{"formula": "β-RbSiH3", "xc": "DFT-r2SCAN", "DOS effective mass m_d* of the conduction band [m₀]": 0.79, "effective density of states in the conduction band at 300 K [per cm³]": 1.8e+19, "E_CB2 − E_CB1 [eV]": 0.76, "effective hole mass [m₀]": 1.2, "valence band DOS mass [m₀]": 1.4, "N_v at 300 K [per cm³]": 4.2e+19}